Calculated properties

Formula & Space group & System & Method & Remark & Formation energy [eV] \\
\hline
In7GaSe6S2 & P1, no. 1 & neutral In-site vacancy (site 4 of 7), 32 atoms per supercell, pure elements as reference & LDA & doubtful: it includes the strain energy of another functional's geometry & 2.41 \\
ScIn2GaO6 & Cm, no. 8 & neutral In-site vacancy (site 2 of 2), 30 atoms per supercell, pure elements as reference & MACE-MPA-0+D3(BJ) (machine-learned potential) & - & 7.93 \\
Mo4SSeTe6 & Cm, no. 8 & neutral Se-on-Te antisite defect (site 3 of 6), 24 atoms per supercell, pure elements as reference & LDA & doubtful: it includes the strain energy of another functional's geometry & -0.52 \\
Cd3SnSe4 & P4/mmm, no. 123 & neutral Sn-site vacancy, 32 atoms per supercell, pure elements as reference & r²SCAN & - & 0.47 \\